Computed values

Within HSE06 on r2SCAN geometries, an O atom (bonded to 1 In, 1 Ga and 2 Zn; 3.75 Å from the defect) at an O vacancy (charge +2; the missing O was bonded to 3 Ga; nearest metals Ga at 1.7 Å, Ga at 2.1 Å, Ga at 2.7 Å, Ga at 2.7 Å and In at 3.3 Å) in amorphous InGaZnO4 generated with a cooling rate of 3 K/ps (remark: such values missed their lab check; a learned potential made the glass; includes a lasting rearrangement of the glass) is found to have a ¹⁷O NMR quadrupolar coupling parameter C_Q of -3.35 MHz.